DFT results

r²SCAN+rVV10 predicts that AgTeS2O8 (C2/m) has a B/G ratio of 2.36, a longitudinal acoustic velocity of 3.64 km/s, a shear wave velocity of 1.89 km/s, an average sound speed v_avg of 2.12 km/s, a Debye temp. of 263 K and a glass limit of κ_lat of 0.72 W/m·K. DFT (r2SCAN) predicts that Eu2PtH4 (I4/mmm) has a magnitude of m_s(Eu) with SOC of 6.53 μ_B and a total spin magnetization with SOC of 13.94 μB per formula unit. DFT (r2SCAN) gives Ti2V2Rh (I4/mmm) an imaginary part of the interband dielectric function at 3 eV of 18 and an imaginary part of the interband dielectric function at 5 eV of 9.4. DFT (r2SCAN) predicts that CaNiAl (Pnma) has an imaginary part of the interband dielectric function at 0.5 eV of 72, an imaginary part of the interband dielectric function at 0.75 eV of 48, an imaginary part of the interband dielectric function at 1 eV of 34, an imaginary part of the interband dielectric function at 1.25 eV of 27, an imaginary part of the interband dielectric function at 1.5 eV of 22 and an imaginary part of the interband dielectric function at 2 eV of 16.